## In5Pb2Te2 [P4/nmm], compare: mixture
LDA results
computed E_g (LDA): 0.00 eV

## Al4Si3O12 [I-42d], compare: mixture
LDA results
computed E_g (LDA): 5.68 eV

## Rb2NaBiF6 [P2_1/c], compare: mixture
LDA results
computed E_g (LDA): 4.98 eV